Calculated properties

Cd7BeS6Se2 (P3m1), -2% biaxial strain in the (11-20) plane | MACE-MPA-0 (machine-learned potential) | energy relative to the unstrained structure: 4.443 meV atom⁻¹ | mean in-plane normal stress in the tension-positive convention: -1.348 GPa
Sr2PtAuGa12 (I4/mmm), +3% biaxial strain in the (100) plane | PET-OMat-S (machine-learned potential) | energy relative to the unstrained structure: 8.643 meV atom⁻¹ | mean in-plane normal stress in the tension-positive convention: 2.219 GPa
Ag7Zr6F31 (R-3), -0.5% uniaxial strain along [11-20] | PBEsol | energy relative to the unstrained structure: 0.078 meV atom⁻¹ | uniaxial tensile stress (negative in compression): -0.400 GPa
Sr3Ag2Zn2Sb4 (P-3m1, trigonal), +6.75% shear deformation between [1-100] and [0001] | PET-OMAD-S (machine-learned potential) | energy relative to the unstrained structure: 6.598 meV atom⁻¹ | shear stress σs: 1.224 GPa
CdZrN2 (I41/amd, tetragonal), uniaxially strained by +1% along [001] | PET-OMAD-S (machine-learned potential) | energy relative to the unstrained structure: 0.445 meV atom⁻¹ | uniaxial tensile stress (negative in compression): 1.177 GPa
SnSSe (P63mc, hexagonal), (0001) in-plane biaxial strain of +3% | r2SCAN+D3(BJ) | energy relative to the unstrained structure: 18.53 meV atom⁻¹ | mean in-plane normal stress in the tension-positive convention: 3.854 GPa
VRhCoIr (Pmmm, orthorhombic), (001) in-plane biaxial strain of -1.6% | r2SCAN (remark: doubtful) | energy relative to the unstrained structure: 11.27 meV atom⁻¹
In3AlP2Sb2 (P3m1), +0.5% biaxial strain in the (10-10) plane | PET-OMAD-S (machine-learned potential) | energy relative to the unstrained structure: 0.360 meV atom⁻¹ | mean in-plane normal stress in the tension-positive convention: 0.429 GPa
CsTcF6 (R-3m), +3% biaxial strain in the (0001) plane | r2SCAN | energy relative to the unstrained structure: 1.522 meV atom⁻¹ | mean in-plane normal stress in the tension-positive convention: 0.662 GPa
SnGeBi4Se8, sheet, under an in-plane biaxial strain of +2% | rev-vdW-DF2 | energy relative to the unstrained structure: 5.276 meV atom⁻¹ | avg. in-plane σ2D (tension > 0): 2.030 N/m
CdHgSSe (Ima2, orthorhombic), +3% equibiaxial strain in (001), other strain components zero | r2SCAN | energy relative to the unstrained structure: 15.78 meV atom⁻¹ | mean in-plane normal stress in the tension-positive convention: 3.027 GPa
Pt2PdFe9 (P4/mmm, tetragonal), -1.5% [001] uniaxial strain, lateral dimensions fixed | PET-OMat-S (machine-learned potential) | energy relative to the unstrained structure: 1.174 meV atom⁻¹ | uniaxial tensile stress (negative in compression): -1.955 GPa
SrAu2GeO4 (I222, orthorhombic), -3% [010] uniaxial strain, lateral dimensions fixed | PBEsol | energy relative to the unstrained structure: 6.034 meV atom⁻¹ | uniaxial tensile stress (negative in compression): -3.744 GPa
PdCo2Pt5Ni2 (P2/m), +2% uniaxial strain along [100] | EAM (force field) | energy relative to the unstrained structure: 3.006 meV atom⁻¹ | uniaxial tensile stress (negative in compression): 3.690 GPa
Mn3Co3Ni2 (Immm, orthorhombic), (100) in-plane biaxial strain of +2% | PET-OMat-S (machine-learned potential) | energy relative to the unstrained structure: 4.057 meV atom⁻¹ | mean in-plane normal stress in the tension-positive convention: 2.925 GPa
CoNi4Cu3 (P2/m), -1% biaxial strain in the (001) plane | HSE06 (remark: doubtful) | energy relative to the unstrained structure: 2.151 meV atom⁻¹ | mean in-plane normal stress in the tension-positive convention: -2.995 GPa